Simulation summary

orthorhombic Al₃As₃InP in Amm2 by WC => photon energy at which the absorption coefficient reaches 10 μm⁻¹ 2.331 eV, reflectivity at 589 nm 35.42 %, n(589 nm) 3.920, extinction coefficient at 589 nm 0.273, n(193 nm) 1.120, extinction coefficient at 193 nm 2.547
tetragonal Hg₃Mg₂Te₅ in I4̄m2 by HSE => photon energy at which the absorption coefficient reaches 10 μm⁻¹ 2.138 eV, reflectivity at 589 nm 29.15 %, n(589 nm) 3.280, extinction coefficient at 589 nm 0.446, n(193 nm) 1.940, extinction coefficient at 193 nm 2.064